First-principles data

Calculations on cubic VMoIr$_{6}$ (#225) with revTPSS (remark: doubtful: it includes the strain energy of another functional's geometry) yield a formation energy per atom of -0.38 eV per atom.
Calculations on orthorhombic HfAgInSn (#47) with PBEsol yield a formation energy per atom of -0.19 eV per atom.
With HSE06, we obtain for In2AlN2Sb (P3m1) (remark: doubtful: it includes the strain energy of another functional's geometry) a formation energy per atom of -0.10 eV per atom.
With rVV10, we obtain for monoclinic HfZr$_{3}$S$_{8}$ (#6) a formation energy per atom of -1.70 eV per atom.
With LDA, we obtain for tetragonal Y$_{6}$Pd$_{2}$LiHg$_{3}$ (#107) a formation energy per atom of -0.70 eV per atom.
Calculations on tetragonal LuSc$_{2}$InN$_{4}$ (#139) with PBEsol yield a formation energy per atom of -1.44 eV per atom.
Calculations on orthorhombic Mg$_{2}$Cd$_{5}$Te$_{7}$ (#44) with OFR2 (remark: doubtful: it includes the strain energy of another functional's geometry) yield a formation energy per atom of -0.60 eV per atom.
With r2SCAN+rVV10, we obtain for MgPb2S3 (P3m1) (remark: doubtful: it includes the strain energy of another functional's geometry) a formation energy per atom of -0.86 eV per atom.
Calculations on rhombohedral Ti$_{2}$Ru$_{3}$Ni (#166) with HSE06 (remark: doubtful: it includes the strain energy of another functional's geometry) yield a formation energy per atom of -0.22 eV per atom.
With r2SCAN, we obtain for hexagonal Ti$_{2}$PtPdGa$_{2}$ (#187) a formation energy per atom of -0.79 eV per atom.
Calculations on monoclinic Mg$_{3}$Pt$_{6}$CoNi$_{2}$ (#12) with AM05 (remark: doubtful: it includes the strain energy of another functional's geometry) yield a formation energy per atom of -0.40 eV per atom.
Calculations on cubic Sr$_{2}$Pd (#225) with HSE06 (remark: doubtful: it includes the strain energy of another functional's geometry) yield a formation energy per atom of -0.45 eV per atom.